Computed values

With DFT (r2SCAN), we obtain for a neutral vacant Au site (site 1 of 3) in AlAu₈ [C2/m, monoclinic] (27-atom cell, Au-rich growth conditions) a defect formation energy of 0.33 eV.

With DFT (r2SCAN), we obtain for a neutral vacant K site (8-fold site) in K₂P₃ [Fddd, orthorhombic] (40-atom cell, P-rich growth conditions) a defect formation energy of 0.71 eV.

With DFT (PBEsol), we obtain for neutral interstitial La in SnPt₃La [P4mm, tetragonal] (30-site supercell, all Δμ = 0 relative to the elemental phases) a defect formation energy of -0.67 eV.

Calculations on a neutral vacant Sn site in SnLaMg [I4/mmm, tetragonal] (30-site supercell, all Δμ = 0 relative to the elemental phases) with DFT (r2SCAN) yield a defect formation energy of 2.83 eV.

Calculations on a neutral Zr vacancy (8-fold site) in Zr3Pd4Sb4 [P1] (33-atom cell, from the pure elements) with r2SCAN+SOC (remark: doubtful: it includes the strain energy of another functional's geometry) yield a defect formation energy of 2.42 eV.

With MACE-MPA-0 (machine-learned potential), we obtain for a neutral Ar interstitial in Li₃As [P6₃/mmc, hexagonal] (24-atom cell, As-rich growth conditions) (remark: doubtful) a defect formation energy of 0.87 eV.

With hybrid DFT (HSE06), we obtain for a neutral P-on-Co antisite defect in CoLiPO₄ [C2/c, monoclinic] (42-site supercell, all Δμ = 0 relative to the elemental phases) (remark: doubtful: it includes the strain energy of another functional's geometry) a defect formation energy of 5.99 eV.

With OFR2, we obtain for a neutral vacant In site (site 4 of 5) in Al₃In₅Sb₈ [Pm, monoclinic] (32-site supercell, all Δμ = 0 relative to the elemental phases) (remark: doubtful: it includes the strain energy of another functional's geometry) a defect formation energy of 2.69 eV.

With DFT (PBEsol), we obtain for a neutral P vacancy in In4PAs2Sb [P-42m] (32-atom cell, from the pure elements) a defect formation energy of 2.05 eV.

Calculations on a neutral vacant O site (4-fold site) in TiZnO₃ [P1̄, triclinic] (30-site supercell, all Δμ = 0 relative to the elemental phases) with DFT (r2SCAN) yield a defect formation energy of 4.95 eV.

With WC, we obtain for a neutral vacant P site (site 3 of 4) in Ga₆InP₇ [Imm2, orthorhombic] (28-site supercell, all Δμ = 0 relative to the elemental phases) (remark: doubtful: it includes the strain energy of another functional's geometry) a defect formation energy of 2.61 eV.

With r2SCAN+rVV10, we obtain for a neutral N interstitial in Al₂GaNiRh₂Ti₃ [Amm2, orthorhombic] (27-site supercell, all Δμ = 0 relative to the elemental phases) a defect formation energy of -0.42 eV.